Computed values

formula	system	functional	remark	ionization energy [eV]	lab value
TiO2-II(100) surface	4.6 Å thick	PBE	-	7.91	TiO2 (anatase, I41/amd): ionisation energy = 7.3 eV (valence band maximum relative to vacuum)
W4SeS7	sheet	PBEsol	doubtful	5.75	-